r²SCAN gives Li6VBr4Cl4 [I4/mmm] an electron effective mass m* of 1.42 mₑ.

PBE+D3(BJ) gives SSb2SeTe [R3m, No. 160] an electron effective mass m* of 0.12 mₑ.

GGA-PBE predicts that FHfN [Pmn21, No. 31] has an electron effective mass m* of 0.88 mₑ.

r²SCAN gives Cl8K4MnNa2 [I4/mmm, No. 139] (remark: doubtful) an electron effective mass m* of 1.56 mₑ.